gaseous Mo(MeCp)2⁺, quartet, cation of: bis(methylcyclopentadienyl)molybdenum by r²SCAN-D4//ωB97X-D3(BJ) (remark: the doublet is spin-contaminated, so the true gap may differ much) -> ΔE<sub>el</sub>(quartet → doublet) 0.46 eV
oxygen vacancy near the a-HfO<sub>2</sub>/a-InGa<sub>3</sub>Zn<sub>2</sub>O<sub>8</sub> interface, 6.3 Å into the amorphous InGa3Zn2O8 from interface 2, total charge +2, reaction: H in the O vacancy + H on a nearby anion → the vacancy + H2 by r²SCAN + harmonic transition-state theory (remark: one path at one site in one model; may include a change elsewhere in the stack; only H's modes are counted, with one too many at the saddle; no tunnelling; not checked against measurements) -> forward H/D kinetic isotope effect at 125 °C 2.0, forward H/D kinetic isotope effect at 400 °C 1.3, deuterium kinetic isotope effect (k<sub>H</sub>/k<sub>D</sub>) for the backward reaction at 125 °C 1.3, deuterium kinetic isotope effect (k<sub>H</sub>/k<sub>D</sub>) for the backward reaction at 400 °C 1.2
formation of NH<sub>2</sub>NH* and H* from N<sub>2</sub>H<sub>4</sub>* on the Mo/N-terminated β-Mo<sub>2</sub>N(001) slab by harmonic transition-state theory on optB88-vdW//rev-vdW-DF2 (remark: the same calculation in rev-vdW-DF2 missed its lab check on barriers) -> log10 of the forward rate constant in s⁻¹ at 200 °C 8.6, log10 of the forward rate constant in s⁻¹ at 300 °C 9.4, log10 of the forward rate constant in s⁻¹ at 400 °C 10.0, log₁₀(k_−1/s⁻¹), reverse step, per site with θ = 1 for each reacting adsorbate, T = 300 °C 2.4, log10 of the reaction probability per gas-surface collision at 300 °C 0.0
quartz (O<sub>2</sub>Si) (space group P3<sub>2</sub>21, trigonal), copper at the silicon position, -1 charge state, S = 1, near-C2 symmetry by DD-PBE0 on HSE06 geometries -> integrated spin density summed over all Cu sites 1.28 electrons, integrated spin density summed over all O sites 0.70 electrons, integrated spin density summed over all Si sites 0.02 electrons
Si(OEt)4 adsorbed on 4H-SiC(0001), with one OH on each top Si atom, 0.56 intact molecules per nm² by HSE06-D3//r²SCAN+rVV10 (remark: not checked against measurements; an idealized termination) -> E<sub>slab</sub>+ads − E<sub>slab</sub> − E<sub>ads</sub>,free -0.88 eV
glassy InGaZnO<sub>4</sub>, Ga atom (bonded to 4 O; 2.52 Å from the defect) at interstitial H (charge -1; as a hydroxyl; nearest metals Ga at 2.3 Å, Ga at 2.5 Å, Zn at 2.8 Å, In at 2.9 Å and In at 3.0 Å) by r²SCAN (remark: not checked against measurements; a learned potential made the glass; it may ionize in a larger cell; metals trap two of the electrons, and in HSE06 such forms are almost never as stable as charge +1; includes a lasting rearrangement of the glass; without the cell's charged background, about 0.2 eV higher per unit of positive charge; with the core hole its sign may differ) -> initial-state contribution to the Ga 1s binding energy shift from the average over Ga atoms in the defect-free film 0.05 eV, initial-state Ga 1s core-level binding energy shift relative to the same atom in the defect-free structure 0.42 eV
the aqueous oxidation of the Ga-As bond of GaCl2(H2O)-AsH2 (a cluster model of GaAs) by H2O2, 3 further explicit waters, etchant at 1 mol/L, multistep oxidation by r²SCAN-D4/SMD//B3LYP-D4 (remark: this method missed its lab check; in ωB97M-V/SMD it lies below a neighboring minimum, so is no barrier from that side; includes the metal's uptake of water; the metal may hold too few waters) -> G<sub>rel</sub>(TS2) at 25 °C (Ga–As bond rupture, isolated reactants = 0) -268.9 kJ mol⁻¹
reaction of adsorbed SiH<sub>4</sub> with adsorbed Cl to give adsorbed SiH<sub>3</sub> and adsorbed HCl on Rh(111) pre-covered with 6.0 Cl atoms per nm², supercell area of 1.01 nm² by harmonic transition-state theory on optB88-vdW//rev-vdW-DF2 (remark: the same calculation in rev-vdW-DF2 missed its lab check on clean surfaces' barriers; a pose with a barely broken bond is lower; an adsorbed state may be short-lived; it may split as it lands) -> base-10 logarithm of the per-site forward rate constant in s⁻¹ at 200 °C and unit coverages 6.6, base-10 logarithm of the per-site forward rate constant in s⁻¹ at 300 °C and unit coverages 7.9, base-10 logarithm of the per-site forward rate constant in s⁻¹ at 400 °C and unit coverages 8.7
pair of neutral H and Ag atoms in vacuum, lowest electronic state found, unrestricted calculation by scalar-relativistic r²SCAN -> ⟨S²⟩ at 0.6 Å 0.00, ⟨S²⟩ at 0.7 Å 0.00, ⟨S²⟩ at 0.8 Å 0.00, ⟨S²⟩ at 0.9 Å 0.00, ⟨S²⟩ at 1 Å 0.00, ⟨S²⟩ at 1.1 Å 0.00
gaseous GaMe(tBu)⁺, singlet, cation of: (tert-butyl)(methyl)gallium by ωB97X-D3(BJ) -> smallest gallium–carbon internuclear separation (central atom to ligand) 1.916 Å, center-to-ligand d<sub>max</sub>(Ga–C) 1.955 Å, C–Ga–C angle 180 degrees
clean Si(001)-(2×1), reaction SnH4(g) → SnH3* + H* (dissociative adsorption) at neighbouring atoms of two dimers in one row (bare Ge and bare Ge), 2.36 nm² supercell by HSE06-D3(BJ)//r²SCAN+rVV10 (remark: not checked against measurements; a state with two lone dangling bonds may have a lower, spin-polarized form) -> energy change on going from the separated reactants to the product -1.95 eV
pair of neutral He and Os atoms in vacuum, lowest electronic state found, unrestricted calculation by scalar-relativistic r²SCAN -> net number of unpaired electrons at 2.6 Å 4, net number of unpaired electrons at 2.8 Å 4, net number of unpaired electrons at 3 Å 4
gaseous ReOF2, name: difluorooxorhenium by ωB97M-V without VV10//ωB97X-D3(BJ) -> dipole moment 0.24 D
RuSi (space group Pm-3m), B migration by the interstitial mechanism by r²SCAN+rVV10 on rescaled r²SCAN geometries (remark: not checked against measurements) -> E<sub>m</sub> (3D diffusion, without ZPE) 1.65 eV, 3D diffusion barrier with r2SCAN zero-point correction 1.61 eV
gaseous SeH(NCO)⁺, doublet, cation of: hydrido(isocyanato)selenium by ωB97X-D3(BJ) -> charge on the Se atom from Hirshfeld population analysis (HPA) 0.65 e, charge on the H atom from Hirshfeld population analysis (HPA) 0.14 e, Hirshfeld charge on the isocyanato ligand 0.22 e, Hirshfeld N<sub>α</sub> − N<sub>β</sub> for the Se atom 0.67, Hirshfeld N<sub>α</sub> − N<sub>β</sub> for the H atom 0.01, Hirshfeld spin population on the isocyanato ligand 0.32
the gas-phase reaction Al(CH3)3 + Si(NH2)(OSiH3)3 → Al(CH3)2(NH2) + Si(CH3)(OSiH3)3, second reactant: a molecular model of an amino group on oxide; surface modeled: silicon oxynitride by PW6B95-D3(BJ)//ωB97X-D3(BJ) (remark: not checked against measurements) -> ΔH‡(298 K) relative to separated reactants on the singlet surface 9.0 kJ mol⁻¹